Formula  System  Method  Remark  Result
OH-terminated amorphous HfO2 (6.7 OH nm⁻²)  surface Hf atom (bonded to 6 O, and to F of the adsorbate; 3.1 Å below the adsorbate-free surface's top heavy atom) beside reacted ClF3 (split into ClF (with no bond to the surface) and 2 × F (on Hf)), coverage 0.84 per nm²  PBEsol ΔSCF on r2SCAN+rVV10 geometries  its lab check passed, but had no case like this; one small patch, and a learned potential made the glass; other products may be lower; less sure for a transition metal in a compound  Hf 4f7/2 binding energy shift relative to the substrate peak 0.27 eV
α-cristobalite SiO2(101) with 4.9 single silanols per nm²  Hf atom (in Cl3HHfLaO2; bonded to O and 3 Cl, and to O of the surface) of the adsorbed product of the step La-O-H* + HfCl4 → La-O-HfCl3* + HCl (earlier: LaCp3 binds at O-H and loses Cp as CpH, then H2O replaces the grafted group's Cp with OH, releasing CpH (twice)), coverage 0.61 per nm²  HSE06 ΔSCF on r2SCAN+rVV10 geometries  not checked against measurements; the product may have lower forms; less sure, as electrons probably drifted into a level that the hole pulls down; less sure for a transition metal in a compound  Hf 4f7/2 XPS peak shift in binding energy, referenced to Hf with 4 bonded Cl neighbours in HfCl4 vapour -1.83 eV